formula; space group; system; functional; remark; result
molecular O2 at an interstitial site in a-Ga-Zn-O (Ga:Zn atomic ratio 1:2); -; Fermi level at the CBM, referenced to gas-phase O2; r2SCAN; "a learned potential made the glass; not checked against measurements, and a related check on crystals missed; without dispersion"; "formation energy SD over void-adjacent sites (net charge 0) 0.27 eV; formation energy SD over void-adjacent sites (net charge -1) 0.33 eV; formation energy SD over void-adjacent sites (net charge -2) 0.34 eV"
a single Pd adatom on monolayer 1T-HfS2; -; -; transition-state theory on HSE06//r2SCAN+rVV10 with r2SCAN+rVV10's prefactor; the same calculation in r2SCAN+rVV10 missed its lab check on barriers; "adatom hop rate per path along the easy diffusion direction at 25 °C 300 s⁻¹; adatom hop rate per path along the easy diffusion direction at 100 °C 31000 s⁻¹; adatom hop rate per path along the easy diffusion direction at 250 °C 5.9e+06 s⁻¹; adatom hop rate per path along the easy diffusion direction at 400 °C 1.1e+08 s⁻¹"
gas-phase oxidative insertion of Ir(Me-amd)(CO)2 into CH3OH to form IrH(Me-amd)(CH3O)(CO)2; -; Me-amd: N,N'-dimethylacetamidinate; PW6B95-D3(BJ)//ωB97X-D3(BJ); "the same calculation in ωB97M-V missed its lab check on transition metals' reaction enthalpies; a species has a lower, rearranged form"; ΔH_rxn at 298 K 26.6 kJ mol⁻¹
bare (110) surface of InAs; -; etch step CH3Cl(g) → CH3 (on 1 As) + Cl (on 1 In) (CH3Cl breaking its C-Cl bond), in-plane cell area of 1.57 nm²; RPBE//r2SCAN+rVV10; not checked against measurements; "energy of adsorption before reaction (negative = favourable) 0.03 eV; product energy relative to the separated reactants -0.76 eV"
β-Si3N4(0001) with 6.0 NH2 and 6.0 NH per nm²; -; "band of the twist of NH2 bonded to Hf and Si (mixed with the wag of NH2 bonded to Hf and Si; the higher in wavenumber of 2 such; one mode per cell) at the reacting site before the step N-HfCl(NH2)2* + NH3 → N-Hf(NH2)3* + HCl (earlier: HfCl4 binds at N-H and loses Cl as HCl, then NH3 replaces the grafted group's Cl with NH2, releasing HCl (twice)), 1.5 nm² cell"; r2SCAN+rVV10; such values missed their lab check in r2SCAN+rVV10; harmonic normal-mode frequency 1066 cm⁻¹
Mo(110) covered by half a monolayer of O in 3-fold hollow sites with (2×1) periodicity; -; band of the symmetric N-H stretch of NH2 bonded to Mo and N (one mode per cell) at the reacting site after the step N2H4 → NHNH2* + H* (N2H4 dissociates at a bond to H), simulation cell of 1.1 nm²; rev-vdW-DF2; "not checked against measurements; the product may have lower forms"; absolute IR intensity A per cell (E-field perpendicular to the surface) 1.0 km/mol
wurtzite ZnO(10-10) fluorinated to 11.9 F/nm²; -; "surface Zn atom (bonded to O and 2 F, and to Cl of the adsorbate; 0.1 Å below the adsorbate-free surface's top heavy atom) beside reacted TaCl5 (split into Cl4Ta (on F, O and Zn) and Cl (on Zn)), θ = 0.75 nm⁻²"; HSE06 ΔSCF on r2SCAN+rVV10 geometries; "its lab check passed, but had no case like this; the surface is metastable, as it has a lower form; other products may be lower"; Zn 2p3/2 BE shift from the substrate signal 1.22 eV
beta-Ga2O3; C2/m; Al on Ga's site next to Ca on Ga's site, charge +1, spin 1, on the Ga site with 6 O at a mean 2.00 Å and the Ga site with 6 O at a mean 2.00 Å, about C1 symmetry, nucleus: O with 2 Ga at 1.90 to 2.07 Å and 1 Ca at 2.31 Å, with the most spin; DD-PBE0 on HSE06 geometries; -; "a_iso(¹⁷O) -28.1 MHz; anisotropic ¹⁷O hyperfine coupling constant b (A∥ = a + 2b) -64.0 MHz; e²qQ/h for ¹⁷O -14.4 MHz; atomic spin population (Voronoi partitioning) 0.867 electrons"
hydroxylated α-Al2O3(0001) surface with 15.3 bridging OH groups per nm²; -; band of the C-C stretch of CH3 bonded to C (one mode per cell) at the reacting site after the step O-SiMe3* + ZnEt2 → O-ZnEt* + SiMe3Et (earlier: SiMe3(NMe2) binds at O-H and loses NMe2 as HNMe2), simulation cell of 1.4 nm²; r2SCAN+rVV10; "such values missed their lab check in r2SCAN+rVV10; the product may have lower forms"; "harmonic normal-mode frequency 1008 cm⁻¹; harmonic frequency of the deuterated isotopologue (D replacing H) 881 cm⁻¹"
polar orthorhombic ZrO2 (space group Pca2_1) with 3.12% of the cations replaced by Si and 3.12% by Ce; -; zero external stress, single Zr30SiCeO64 SQS cell, concerted ferroelectric switching by O migration across the cation layers via Pbcm; PBEsol; "the same calculation in r2SCAN+rVV10 missed its lab check; real films switch at far lower fields"; "forward-switching intrinsic Ec, from the steepest gradient of the energy–polarization path 15.5 MV/cm; backward-switching intrinsic Ec, from the steepest gradient of the energy–polarization path 15.8 MV/cm"
H-covered Ge(110); -; "reaction Si2H6(g) + H* → Si2H5* + H2(g) (exchange with a surface group; the molecule's Si atom gives one of its own H atoms to the leaving group, and takes the surface's) at a surface Ge atom, 1.36 nm² cell"; r2SCAN+rVV10; not checked against measurements; "ΔE_ads before reaction (negative if bound) -0.22 eV; E_rxn (separated products vs. separated reactants) -0.38 eV; reaction energy ΔE, separated reactants → adsorbed products (before desorption) -0.40 eV; desorption energy of the volatile product 0.02 eV"
(101)-oriented α-cristobalite SiO2 with a single-silanol surface concentration of 4.9 × 10¹⁴ cm⁻²; -; "Si atom (in C3H9ClSbSiTe; bonded to 3 C and Te) of the adsorbed product of the step O-SbCl2* + Te(SiMe3)2 → O-SbCl(Te(SiMe3))* + SiMe3Cl (earlier: SbCl3 binds at O-H and loses Cl as HCl), θ = 0.61 nm⁻²"; r2SCAN on r2SCAN+rVV10 geometries; "the product may have lower forms; less sure, as electrons probably drifted into a level that the hole pulls down"; "Bader charge of Si with the core hole (hole charge included) 1.36 e; core-hole-induced increase in the adsorbate's Bader electron count (overestimates CT) 0.09"
wurtzite AlN; P63mc; Zr on Al's site next to interstitial N, charge +1, spin 1/2, about C1 symmetry, nucleus: Al with 4 N at 1.86 to 1.91 Å, 2.42 Å from the atom with the most spin; PBEsol on HSE06 geometries; -; "²⁷Al quadrupolar coupling constant 11.6 MHz; atomic spin population (Voronoi partitioning) 0.024 electrons"
a Si vacancy near the interface of amorphous SiO2 on amorphous InGaZnO4; -; 1.8 Å into the amorphous SiO2 from interface 1; HISS; "one site in one model; a metastable level in HSE06; includes a wider rearrangement of the stack; an unsure charge correction; the same calculation in HSE06 missed its lab check"; thermodynamic charge-state transition energy (-1/-2) measured from the valence band top of amorphous InGaZnO4 1.87 eV
m-hafnium(IV) oxide; -; Lu(Hf)–Li(i) pair, charge-state-specific ground-state geometry; HSE06; "the supercell may bias an open shell's anisotropy; it may have changed its form; not checked against measurements"; "defect level E(+1/0) − Ev, hydrostatic strain with ΔV/V₀ = +1.5% 0.343 eV; Fermi level above EV at which the stable charge state changes between +1 and 0, at -1% strain under uniaxial stress along [100] 0.305 eV"
Cl-covered Pd(111) (1.0 Cl atoms per nm² on the terrace); -; etch step *Pd + *Cl → PdCl(g) (the Pd is an adatom, and takes Cl from the terrace), cell area 1.05 nm²; rev-vdW-DF2//r2SCAN+rVV10; "not checked against measurements; its electronic state is in doubt; the open-shell product is less sure"; "energy of reaction with the products at infinite separation 3.07 eV; energy to desorb the gaseous product 3.05 eV; ΔE_des of the volatile product from its most stable adsorbed configuration located 3.19 eV"
4H-SiC; P63mc; Ge on Si's site next to interstitial H, on the quasi-cubic site of Si, net spin 1 μB at charge 0 and 0 μB at charge -1; HSE06 + one-dimensional multiphonon theory; "one charge is never the lowest (negative U); the pair isn't bound at some charges; such values missed their lab check badly, and real capture can be far faster"; "electron capture cross section by direct multiphonon emission at 300 K for the defect in charge state 0 5.9e-19 cm²; electron capture cross section by direct multiphonon emission at 150 K for the defect in charge state 0 4.4e-19 cm²; electron capture cross section by direct multiphonon emission at 450 K for the defect in charge state 0 1.3e-18 cm²; Cn (300 K, direct multiphonon capture, defect charge q = 0 before capture) 1.2e-11 cm³/s; Ea of the electron capture cross section around 300 K, defect initially in charge state 0 0.03 eV"
Ir(CH2CHCH2) adsorbed on Ir(111) precovered with 5.8 N per nm²; -; 1.03 nm² cell; r2SCAN+rVV10//rev-vdW-DF2; the same calculation in rev-vdW-DF2 missed its lab check on clean surfaces; "formation energy E_f with respect to solid iridium and gaseous CH4 and H2 3.46 eV; adsorption energy penalty vs. the clean surface (positive = weaker binding) 0.40 eV"
Pd monomer on bare GaAs(110); -; -; transition-state theory on r2SCAN+rVV10; "this method missed its lab check on barriers; it lies within the top layers, so is no ordinary adatom; the saddle lies beneath the surface"; "single-path hopping rate in the second most favorable direction at 25 °C 6.4e-07 s⁻¹; single-path hopping rate in the second most favorable direction at 100 °C 0.0031 s⁻¹; single-path hopping rate in the second most favorable direction at 250 °C 48 s⁻¹; single-path hopping rate in the second most favorable direction at 400 °C 10000 s⁻¹"
HF-assisted aqueous H2O2 oxidation of Si-H in the SiH2(SiH3)-H model cluster of silicon; -; 3 extra waters included explicitly, relative to the preassociated etchant at 1 M, multistep oxidation path; ωB97M-V/C-PCM//B3LYP-D4; this method missed its lab check; "Gibbs free energy of association of the separated reactants into the reactant complex at 25 °C 34.1 kJ mol⁻¹; G(TS1) − ΣG(isolated reactants) at 25 °C (Si–F bond formation and 2 H transfers) 104.5 kJ mol⁻¹; free energy of the adduct intermediate relative to the isolated reactants at 25 °C 98.2 kJ mol⁻¹; Gibbs free energy change from the separate reactants to transition state 2 (O–H bond formation, Si–H and O–O bond rupture, H transfer) at 25 °C 154.0 kJ mol⁻¹; relative free energy of the product complex (PC) at 25 °C, with the sum of the isolated reactants set to zero -393.2 kJ mol⁻¹"
a shorted capacitor of wurtzite Zn0.67Mg0.33O (0001) between N-ended VN(111) electrodes; -; 8 cation planes thick, ordered alloy with zigzag chains of the rarer cation, rock-salt VN strained to fit the film, abrupt single-domain model; spin-polarized r2SCAN+rVV10 on geometries relaxed without spin; "the same calculation in HSE06 missed its lab check; an electrode reconstructed"; "n-type SBH (polarization away from the interface) 0.38 eV; electron SBH at the interface on the head side of the polarization vector 0.92 eV; hole Schottky barrier height with polarization pointing away from the interface 1.76 eV; EF − EV at the interface that the polarisation points towards 1.22 eV"
dissociation of adsorbed WCl5 into adsorbed WCl4 and Cl on H-covered, Si-terminated tetragonal WSi2(112) (7.2 H nm⁻²); -; A = 1.24 nm²; optB88-vdW//rev-vdW-DF2; "the same calculation in rev-vdW-DF2 missed its lab check on clean surfaces' barriers; the layer rearranges into a higher form than its reference, and a lower one may exist; the surface itself rearranges"; ETS − EIS, with the adsorbed reactant as initial state 0.44 eV
bare Au(111); -; ordered monolayer of the amine C18H39N (R-NH2 → RNH2*, R = octadecyl), 3.92 molecules per nm², 2 per cell; rev-vdW-DF2; "not checked against measurements; without the herringbone reconstruction"; work function of the surface without the monolayer 5.49 eV
glassy In2O3; -; reaction In-O + CH3OH → In-OCH3 + H-O of one molecule with one In-O bond, at one 2.12 Å bond picked for a low product, with the attacked In bonded to 6 O, and the leaving O to 4 In at angles of 94°, 94° and 115° to the bond, in the product; r2SCAN+rVV10; "a learned potential made the glass; other bonds change too; the molecule splits at another bond first; the attacked bond doesn't fully break"; "internuclear distance r between the attacked indium and the leaving oxygen 2.32 Å; In(attacked)–O(molecule) distance 2.22 Å; distance between the attacking molecule's oxygen and the transferring hydrogen 1.87 Å; internuclear distance r from the migrating H to the leaving-group O 0.98 Å"